Computed values

In2AlGaSe4 (P1), -1.6% biaxial strain in the (010) plane by r²SCAN -> hole eff. mass (directional harmonic avg.) 0.299 m_0
Nb3Hf3GeSi2 (P-62m) by LAK (remark: doubtful: it includes the strain energy of another functional's geometry) -> ΔE_f -0.5 eV atom⁻¹
HfMo6P4 (P-6m2) by MACE-MPA-0 (machine-learned potential) -> incompressibility 195 GPa
SnSi2 (Pmna), +3% uniaxial strain along [010] by OFR2 -> DOS within ~0.4 eV of E_F 0.154 states/eV per atom
Ni3Ga (I4/mmm), -1.5% uniaxial strain along [110] by HSE06 -> theoretical VBM–CBM gap 0.0 eV [measured: unstrained Ni3Ga (Cu3Au type, Pm-3m): band gap 0 eV (a metal, no gap)]
RaCaScBiO6 (F-43m) by PBEsol (remark: doubtful) -> m_e* 0.52 m_0
WMoCo8Al2 (P3m1) by PBEsol+SOC -> DOS within ~0.4 eV of E_F 1.377 states/eV per atom, maximum local spin moment 0.515 μ_B, maximum absolute m_orb over all atomic sites 0.021 μ_B
Ba2CeSnO6 (Fm-3m) by PBEsol+SOC -> theoretical minimum vertical band gap 2.272 eV
Sn3Pb3STe5 (Cm) by PET-OMAD-S (machine-learned potential) -> ΔE_f -0.3 eV atom⁻¹
Ru2AgNiAl4 (P4mm) by HISS+SOC -> DOS within ~0.2 eV of E_F 0.260 states/eV per atom
NiAl5 (P-3m1) by r²SCAN -> mean atomic volume 15 A^3/atom
LaIrAg (Imma), on the lattice of LaIrCu by HSE06 -> DOS within ~0.2 eV of E_F 0.264 states/eV per atom
HfTaSiGe (P21/m) by PET-OMat-S (machine-learned potential) -> ΔE_f -0.5 eV atom⁻¹
AlGeTaO6 (P42nm), +2% uniaxial strain along [001] by r2SCAN0 -> theoretical minimum vertical band gap 4.747 eV
B2 CaHg by rSCAN -> DOS within ~0.2 eV of E_F 0.538 states/eV per atom, average electron speed at the Fermi level 8.567 10⁵ m/s
antiperovskite Sc3InN (Pm-3m) by HSEsol -> theoretical VBM–CBM gap 0.0 eV